| crystal | space group | system | method | remark | result |
|---|---|---|---|---|---|
| Sc4GeTe3 | Cmmm | Br substituting for Te (site 2 of 2), 1 in 12 | hybrid DFT (HSE06) | - | density of electronic states g(E) within roughly 0.4 eV on either side of the Fermi level 0.400 states/eV per atom |
| FrAg2CuSe2 | C2/m | Mg-on-Ag substitution, sublattice concentration 1/8 | DFT (PBEsol) | - | theoretical widest band gap in the vicinity of the Fermi level 1.427 eV; theoretical energy gap between occupied and unoccupied states 0.000 eV |
| CaAg2Se2 | P-3m1 | (11-20) surface plane, 4.3 Å thick film | PET-OMat-S (machine-learned potential) | - | surface formation energy 0.36 J m-2 |
| MgMnVP2O8F2 | P-1 | neutral O vacancy (site 4 of 4), cell size N_atoms = 30 | r2SCAN+rVV10 | - | net μ_spin per cell 12 μB; maximum local spin moment 3.975 μB |
| Sn5SSe4 | I4/mmm | (110) surface, 11.8 Å film | MS1 | doubtful: it includes the strain energy of another functional's geometry | surface formation energy 0.04 J m-2 |
| Co2PtNi2Al5 | P4/mmm | (110) surface plane, 4.0 Å thick film | hybrid DFT (HSE06) | - | density of electronic states g(E) within roughly 0.2 eV on either side of the Fermi level 0.380 states/eV per atom |
| FeTa2S6 | C2/m | neutral Ta vacancy, cell size N_atoms = 27 | DFT (r2SCAN) | - | density of electronic states g(E) within roughly 0.4 eV on either side of the Fermi level 0.192 states/eV per atom; near-E_F spin polarization -25.43 %; net μ_spin per cell 7.003 μB; maximum local spin moment 2.453 μB |
| Y4Rh3Au | P4/mmm | La-on-Y substitution (13-fold site), sublattice concentration 1/16 | SevenNet-l3i5 (machine-learned potential) | - | energy of substitution 0.28 eV |